Calculations on MgBa₂ [I4/mmm, no. 139] with DFT-HSE06 yield a bulk modulus B of 12 GPa. Calculations on barium monosilicide (BaSi) [Pnma, no. 62] with DFT-HSE06 yield a DOS near EF (about ±0.4 eV) of 0.271 states/eV per atom.